Computed values

According to r2SCAN with semicore states, an O atom (bonded to 1 Ga and 3 Zn at 1.84 to 2.15 Å) in amorphous gallium-zinc oxide (1:5 Ga:Zn) (defect-free, melt-quenched sample 4) (remark: such values missed their lab check; a learned potential made the glass) has an oxygen-17 quadrupolar coupling C_Q of -2.73 MHz.
According to DFT-r2SCAN, Ag interstitial in a-ZrSiO4 (total cell charge -1, mean over cells of the lowest-energy site) (remark: this method missed its lab check; a learned potential made the glass) has a d_min(Ag–X), X = any neighbouring atom of 2.47 Å.
According to r2SCAN+rVV10, the reaction Si-O + CH3OH → Si-OCH3 + H-O of one molecule with one Si-O bond in Si28B6P4O75 model of BPSG with three B and two P for every 14 Si (in the activated complex for reaction at Si in 4-fold O coordination, cleaving a typical 1.61 Å bond to O that links 2 Si at an angle of 137°) (remark: the glass is a bond-switching model; the highest of 2 saddles) has a QTAIM charge of the attacked Si center of 3.26 e, a partial charge (Bader) on the leaving O of -1.54 e, a Bader charge of the oxygen from the molecule of -1.35 e and a Bader charge of the transferred hydrogen of 0.68 e.
According to transition-state theory on ωB97M-V//r2SCAN+rVV10 with a CCSD(T) cluster correction, the reaction O-H* + O-SnBr3* → (O)2SnBr2* + HBr (later ligand exchange; following O-H* + SnBr4 → O-SnBr3* + HBr; the grafted Sn is bonded to one O of the surface) on amorphous SiO2 with 4.1 OH/nm² (1.45 nm² surface cell) (remark: r2SCAN+rVV10 missed its lab check on barriers; one patch of a glass that a learned potential made) has a log10(k/s⁻¹) at 100 °C of -3.9, a log10(k/s⁻¹) at 200 °C of -0.5, a log10(k/s⁻¹) at 300 °C of 1.8 and a log10(k/s⁻¹) at 400 °C of 3.3.